Task: estimate the B3PW91 result for Tl2ZnF4 in I4/mmm.
Answer: calculated direct band gap 5.234 eV

Task: estimate the PBEsol+DMFT result for Zr3CoZn2 in P4/mmm (remark: not the ground state).
Answer: calculated band gap Eg 0.0 eV

Task: estimate the HSE06 hybrid DFT result for BeLi2Cl4 in I-42m (remark: without LO-TO splitting).
Answer: maximum zone-center phonon frequency (no LO-TO splitting) 551 cm⁻¹

Q: What does DFT (PBEsol) give for Au6LiAg in Cmmm?
A: The volume is 16 A^3/atom.